DFT results

## LaCrS3 in Pnma
DFT-r2SCAN results
magnetization M: 0.0 μ_B/atom

## antiperovskite Mn3InN in Pm-3m
DFT-r2SCAN results
magnetization M: 0.7 μ_B/atom
measured: saturation moment per atom = 0.618 μB (perovskite, ferromagnetic, per Mn atom)

## Cu2Ni7O12 in C2/m
r²SCAN+U results
magnetization M: 0.0 μ_B/atom

## Ta2Mn3Ge in P-3m1
DFT-r2SCAN results
magnetization M: 0.2 μ_B/atom

## Sr3Nb2As4 in Pmn21
DFT-r2SCAN results
magnetization M: 0.0 μ_B/atom

## Cu16Be3Al2 in Fm-3m
DFT-r2SCAN results
magnetization M: 0.0 μ_B/atom

## BaCo2AsP in I4mm
DFT-r2SCAN results
remark: the magnetic order is undecided
magnetization M: 0.2 μ_B/atom

## FeAu3As in I4/mmm
r²SCAN+rVV10 results
magnetization M: 0.0 μ_B/atom

## AgClF in P41
DFT-r2SCAN results
magnetization M: 0.0 μ_B/atom

## NiScAlS4 in P4/nmm
r²SCAN+rVV10 results
magnetization M: 0.0 μ_B/atom

## MoGa2B in P-1
DFT-r2SCAN results
magnetization M: 0.0 μ_B/atom

## Ti3Fe3Ir3Ga2Ge in Imm2
DFT-r2SCAN results
remark: the magnetic order is undecided
magnetization M: 0.0 μ_B/atom

## Sr2CuTaO6 in R-3
PBE0 results
magnetization M: 0.0 μ_B/atom

## SrCu4O3 in Pmma
DFT-r2SCAN results
magnetization M: 0.0 μ_B/atom

## GeSeS3 in I-42m
r²SCAN+rVV10 results
magnetization M: 0.0 μ_B/atom

## Ni2ZrO5 in Pbam
r²SCAN+U results
magnetization M: 0.0 μ_B/atom

## SiTeSe in C2/m
r²SCAN+rVV10 results
magnetization M: 0.0 μ_B/atom

## CoBi3 in R32
r²SCAN+rVV10 results
remark: the magnetic order is undecided
magnetization M: 0.5 μ_B/atom

## MnFe6In4TiO18 in P21212
r²SCAN+U results
magnetization M: 0.0 μ_B/atom

## Ga3O4 in P-1
DFT-r2SCAN results
magnetization M: 0.0 μ_B/atom

## MgHf2Ta2C2 in P63/mmc
DFT-r2SCAN results
magnetization M: 0.0 μ_B/atom

## CrTeI in Pmmn
r²SCAN+rVV10 results
remark: the magnetic order is undecided
magnetization M: 1.0 μ_B/atom

## MnFeGe in Pnma
DFT-r2SCAN results
magnetization M: 1.8 μ_B/atom

## Cu3O4 in I41/a
DFT-r2SCAN results
magnetization M: 0.0 μ_B/atom